Calculations on KRb₃Sr₄BiAs₃ [I4mm] with r²SCAN+SOC yield a ΔH_mix relative to KRb₃Sr₄Bi₄ (I4mm) and KRb₃Sr₄As₄ (I4mm) of 9.810 meV atom⁻¹.